Computed values

Ca2 F2 Mn1 Sb2 Zn1 in P-4m2, tetragonal (transition: Néel) was studied in r²SCAN linear response, Monte Carlo, where its antiferromagnetic ordering temperature T_N from linear-response exchange parameters equals 283 K. chalcopyrite AgFeSe2 in I-42d, tetragonal (transition: Néel) was studied in r²SCAN linear response, Monte Carlo, where its antiferromagnetic ordering temperature T_N from linear-response exchange parameters equals 730 K.